crystal & system & functional & remark & closest Cu-Al contact of the antisite atom [Å] & nearest-neighbour Cu-Cu distance of the antisite atom [Å] & closest Cu-Ta contact of the antisite atom [Å] & Voronoi polyhedron volume, Cu antisite [Å³] \\
\hline
Cu substituting for Al at the metastable form of the coincidence interface of Al-terminated θ-CuAl2(001) with Ta-terminated WC-type TaN(0001) & most stable site, one antisite atom per 1.08 nm², matched at 3:15 surface cells, rotated by 15°, TaN strained by 0.1% and -3.7% & r2SCAN & an idealized interface, with no sites tried inside the TaN; the clean interface may be only metastable & 2.48 & 2.49 & 2.65 & 15.6 \\